Simulation summary

Q: What does HSE06-D3(BJ)//r²SCAN+rVV10 give for the etch step (*O)HfF3 + HF(g) + H2O(g) → *OH + HfF4(g) + H2O(g) (HF breaking the last Hf-O back bond, with H2O as the proton's relay; once the site has reacted with 2 HF; Hf in place of the reacting Si atom; the site also has a dative bond to *OH) on α-cristobalite SiO₂(101) slab terminated by 4.9 single Si–OH groups per nm² of surface (supercell cross-section 1.63 nm²) (remark: not checked against measurements; the reference surface relaxed to a lower form)?
A: The energy of the separated products relative to the separated reactants is 0.92 eV, the rxn energy (sep. reactants → sep. products, best site found) is 0.85 eV, the E(adsorbed products) − E(separated reactants) is -1.14 eV and the energy change on desorption of both gaseous product molecules is 2.07 eV.

Q: What does rev-vdW-DF2//r²SCAN+rVV10 give for the reaction PhPO3H2 → C6H6O3P* + H* (by C-H scission; PhPO3H2 = phenylphosphonic acid) on clean (0001) surface of ruthenium (simulation cell cross-section 1.01 nm²) (remark: not checked against measurements)?
A: The ΔE_rxn (separated reactants → adsorbed products) is -3.08 eV.

Task: estimate the rev-vdW-DF2 result for the decomposition of SiClCH₃* into CH₃* + SiCl* on the Si-terminated (021) facet of TiSi₂ in the C49 structure (cell axes a < c < b) (remark: not checked against measurements).
Answer: reaction energy for separately adsorbed reactants and products -0.44 eV

Task: estimate the HSE06-D3(BJ)//r²SCAN+rVV10 result for the reaction O-H* + O-SiH2(NEt2)* → (O)2SiH2* + HNEt2 (later ligand exchange; following O-H* + SiH2(NEt2)2 → O-SiH2(NEt2)* + HNEt2; the grafted Si is bonded to one O of the surface) on amorphous InGaZnO₄ surface bearing 6.9 OH groups per nm² (periodic surface cell, 1.16 nm²) (remark: not checked against measurements; one patch of a glass that a learned potential made).
Answer: E_rxn to the isolated products, best site sampled 0.24 eV

Task: estimate the optB88-vdW//rev-vdW-DF2 result for the reaction Al(CH3CH(CH2)CH3)2* + TiCpCl3* → Al(CH3CH(CH2)CH3)2Cl* + TiCpCl2* on Al-terminated γ-TiAl(110) (remark: this method puts whole depositions too far uphill).
Answer: reaction energy for separately adsorbed reactants and products -0.92 eV

Task: estimate the optB88-vdW//rev-vdW-DF2 result for the reaction C2H6* → 2 CH3* on Co/Si-terminated CoSi2(110) (remark: not checked against measurements).
Answer: reaction energy for separately adsorbed reactants and products -0.13 eV

Q: What does PBE0-D3(BJ) on r²SCAN+rVV10 geometries give for the reaction Hf-O + H2O → Hf-OH + H-O of one molecule with one Hf-O bond in Hf₂Si₂O₅N₂ glass (3-bond average, typical sites) (remark: the same calculation in r2SCAN+rVV10 missed its lab check on reaction energies; a learned potential made the glass; the search is unsure in glasses with a metal; many such bonds gave no path; at some sites the attacked bond doesn't fully break)?
A: The net reaction energy E_rxn (reference: molecule in vacuum and empty glass matrix, negative values favorable) is 0.43 eV.

Task: estimate the ωB97M-V//r²SCAN+rVV10 with a CCSD(T) cluster correction result for the reaction SiH2(g) → SiH2* (addition to dangling bonds; one Si atom bonds to the bare site) at a bare C atom at a step's edge on otherwise hydrogen-terminated 4H-SiC(0001) surface with steps one bilayer high (H bonded to a neighbouring C, A = 2.62 nm² per cell) (remark: not checked against measurements; a structure isn't fully relaxed).
Answer: reaction energy relative to the separated reactants -3.07 eV

Task: estimate the RPBE//rev-vdW-DF2 result for the elementary step cyclo-C5* → CCCCC* on the Mo(321) surface (ring-C5: a ring of bare carbon atoms) (remark: not checked against measurements).
Answer: reaction energy for separately adsorbed reactants and products -1.82 eV

Q: What does optB88-vdW//r²SCAN+rVV10 give for the reaction MoOF4 → MoOF3* + F* at a full inhibitor layer of bis(dimethylamino)dimethylsilane (bound by SiMe2(NMe2)2 + H* → SiC4H12N* + C2H7N; 1.8 per nm²) on a-Al₂O₃ with an OH site density of 7.2 sites/nm² (simulation cell cross-section 1.11 nm²) (remark: not checked against measurements; one patch of a glass that a learned potential made; the slab has a lower form)?
A: The ΔE_rxn (separated reactants → adsorbed products) is -1.36 eV.

Q: What does RPBE//rev-vdW-DF2 give for the surface step AlH₃Cl* + RuCl₃* → RuHCl₃* + AlH₂Cl* on the aluminum-terminated (100) face of RuAl (remark: this method puts whole depositions too far uphill; a bond is so stretched that an adsorbate may be little more than its pieces)?
A: The reaction energy for separately adsorbed reactants and products is -0.24 eV.

Q: What does rev-vdW-DF2 give for the reaction HCl* → Cl* + H* on Si-terminated Mo3Si(110) (remark: not checked against measurements)?
A: The reaction energy for separately adsorbed reactants and products is -0.87 eV.

Q: What does HSE06-D3(BJ)//r²SCAN+rVV10 with a ωB97M-V cluster correction give for the etch step (*Si)3SiCl + Cl2(g) → (*Si)2SiCl2 + *SiCl (Cl2 breaking the Si-Si back bond) on H-terminated Si(111) with one H per top-layer Si atom (1.15 nm^2 surface supercell) (remark: not checked against measurements; a ligand bridges two atoms, which the equation doesn't show; other bonds change too)?
A: The reaction energy from the separated reactants to the product is -0.41 eV.

Task: estimate the HSE06-D3(BJ)//r²SCAN+rVV10 result for the etch step (*N)2(*NH)SiBr + H2O(g) → (*N)2SiBr(OH)···*NH2 (H2O adding across the Si-N back bond (to *NH)) on β-Si₃N₄(0001) with NH₂ and NH coverages of 6.0 and 6.0 nm⁻² (supercell cross-section 1.50 nm²) (remark: not checked against measurements; other bonds change too; the product isn't quite the equation's).
Answer: reaction energy from separated reactants to product -1.09 eV

Task: estimate the RPBE//rev-vdW-DF2 result for the reaction SiH3I* → SiH3* + I* on Ni/Si-terminated NiSi(111) (remark: not checked against measurements).
Answer: reaction energy for separately adsorbed reactants and products -1.34 eV

Task: estimate the r²SCAN+rVV10//rev-vdW-DF2 result for CH₃C(CH)CH₂* → CH₃C(CH)CH* + H* on Al/Ni-terminated NiAl(110) (remark: not checked against measurements).
Answer: reaction energy for separately adsorbed reactants and products -0.08 eV